Computed values

hexagonal C1 Mn1 Mo1 N1 (P-6m2)
functional: DFT (PBE)
remark: doubtful: it includes the strain energy of another functional's geometry
E_f: -0.16 eV per atom

orthorhombic Cl5 I1 Li6 (Cmmm)
functional: DFT (PBEsol)
reciprocal of the direction-averaged inverse hole effective mass: 0.974 m_0